First-principles data

| compound | symmetry | theory | result |
|---|---|---|---|
| Na$_5$SbO$_5$ | C2/m, no. 12 | r2SCAN | volume per atom 12.9 Å³ per atom |
| V$_2$MnSi$_2$ | P4/mbm, no. 127 | r2SCAN | ρ$_{calc}$ 5.46 g/cc; E$_{hull}$ (compound itself excluded from the hull) 37 meV/atom; atomization energy per atom 4.88 eV/atom; DOS at the Fermi level 0.25 per eV per atom |
| K2VSe3 | Cmc21 | PBE | net spin moment 0.17 μB per atom |
| CsLiBr2 | P4/nmm | r2SCAN+rVV10 | theoretical band gap 4.98 eV |